DFT results

Task: estimate the PET-OMat-S (machine-learned potential) result for the cubic Cs2GeBr6(110) surface (No. 225) (7.5 Å thick film).
Answer: E_surf 0.06 J m-2

Task: estimate the GGA-PBEsol result for the monoclinic RbTlS(110) surface (No. 12) (12.6 Å thick film).
Answer: E_surf 0.20 J m-2

Task: estimate the HSE result for the tetragonal Rh4CuAl5(110) surface (No. 123) (8.4 Å thick film) (remark: doubtful: it includes the strain energy of another functional's geometry).
Answer: E_surf 1.90 J m-2

Task: estimate the HSE result for the cubic LaAgInGa(110) surface (No. 216) (10.0 Å thick film) (remark: doubtful: it includes the strain energy of another functional's geometry).
Answer: E_surf 0.72 J m-2